DFT results

Formula, System, Functional, Remark, Charge state stable throughout the band gap of amorphous InGa3Zn2O8 [e]
oxygen vacancy near the a-HfO2/a-InGa3Zn2O8 interface, "layer: amorphous HfO2, distance from interface 2: 4.2 Å, bonded atoms: 3 Hf", DFT-HSE06, one site in one model; shallow levels aren't counted; a lower structure may be missing, 2
substitutional Mg on an Ga site near the amorphous Al2O3/amorphous InGa3Zn2O8 interface, "within non-crystalline InGa3Zn2O8, 2.3 Å from interface no. 1", DFT-r2SCAN, one site in one model; shallow levels aren't counted, -1